DFT results

intermetallic La2Al3Pb (space group No. 25) by GGA-PBEsol (remark: without LO-TO splitting) -> ω_max(Γ) 400 cm⁻¹
LaH2F (space group No. 191) by SevenNet-0 (machine-learned potential) (remark: without LO-TO splitting) -> ω_max(Γ) 1177 cm⁻¹
rock-salt LaAs, +4.5% equibiaxial strain in (001) by SevenNet-l3i5 (machine-learned potential) (remark: without LO-TO splitting) -> ω_max(Γ) 123 cm⁻¹
tantalum niobium phosphide TaNbP2 (space group No. 7), -1% equibiaxial strain in (001) by GGA-PBEsol (remark: without LO-TO splitting) -> ω_max(Γ) 424 cm⁻¹
fluorite-type PtGa2 (space group Fm-3m), +1.6% biaxial strain in the (001) plane by GGA-PBE (remark: without LO-TO splitting) -> ω_max(Γ) 171 cm⁻¹
Ge3Si (space group No. 115), [100]–[001] shear strain: +3% by GGA-PBEsol (remark: without LO-TO splitting) -> ω_max(Γ) 391 cm⁻¹
intermetallic PtAg4 (space group No. 71) by EAM (force field) (remark: without LO-TO splitting) -> ω_max(Γ) 182 cm⁻¹
In2NSe (space group No. 166) by PET-OMat-S (machine-learned potential) (remark: without LO-TO splitting) -> ω_max(Γ) 195 cm⁻¹